| compound | symmetry | system | method | ΔE vs. the undeformed cell [meV/atom] | average in-plane normal stress (+ tensile, − compressive) [GPa] |
|---|---|---|---|---|---|
| ordered Hf0.6Zr0.4N | Immm, no. 71 | under biaxial strain of -2% in the (100) plane | PET-OMAD-S (machine-learned potential) | 14.71 | -10.39 |